Computed values

Task: estimate the PBEsol ΔSCF on r²SCAN+rVV10 geometries result for a surface Co atom (bonded to 9 Co, and to 2 Si of the adsorbate; 0.1 Å above the adsorbate-free surface's top heavy atom) beside reacted Si2Cl6 (split into Cl3Si2 (on Co) and 3 × Cl (on Co)) on clean (0001) surface of cobalt (coverage 1.19 per nm²) (remark: its lab check passed, but had no case like this; other products may be lower; about the mean of a spin-split line).
Answer: core-level Co 2p3/2 binding-energy shift (relative to the substrate's own line) 0.01 eV

Q: What does r2SCAN meta-GGA give for oxygen vacancy near the a-Al2O3/a-InGaZnO4 interface (1.4 Å into the amorphous Al2O3 from interface 2, total charge +2, reaction: H in the O vacancy + H on a nearby anion → the vacancy + H2) (remark: one path at one site in one model; the start differs between HSE06 and r2SCAN; not checked against measurements)?
A: The forward barrier is 1.29 eV.

Task: estimate the transition-state theory on rev-vdW-DF2//r²SCAN+rVV10 result for the reaction Ru(tmm)(CO)3 → Ru(tmm)(CO)2* + CO (Ru(tmm)(CO)3 = tricarbonyl(trimethylenemethane)ruthenium) at a full inhibitor layer of butylamine (bound by BuNH2 → C4H11N*; 1.7 per nm²) on amorphous Si3N4 with 4.3 NH2 and 4.3 NH per 100 Å² of surface (1.16 nm² cell, gas at 10 Pa) (remark: not checked against measurements; an unconfirmed saddle; its edge-sharing tetrahedra may be unusually reactive; one patch of a glass that a learned potential made; the reference layer relaxed to a lower form; the slab has a lower form; with estimated vibrations).
Answer: log10 of the net rate per site in s⁻¹, ignoring competing reactions (150 °C) -15.1, log10 of the net rate per site in s⁻¹, ignoring competing reactions (250 °C) -12.3 and log10 of the net rate per site in s⁻¹, ignoring competing reactions (350 °C) -10.3

Task: estimate the r²SCAN + Boltzmann transport with a constant mean free path result for tetragonal In3Ir (P4_2/mnm, No. 136) (r2SCAN structure) (remark: not checked against measurements).
Answer: transverse orbital magnetoresistance Δρ/ρ (averaged over three axes, with field times mean free path at 100 T nm) 3.1 %, transverse orbital magnetoresistance Δρ/ρ (averaged over three axes, with field times mean free path at 1000 T nm) 100 %, longitudinal orbital magnetoresistance Δρ/ρ (averaged over three axes, with field times mean free path at 100 T nm) 2.1 % and longitudinal orbital magnetoresistance Δρ/ρ (averaged over three axes, with field times mean free path at 1000 T nm) 43 %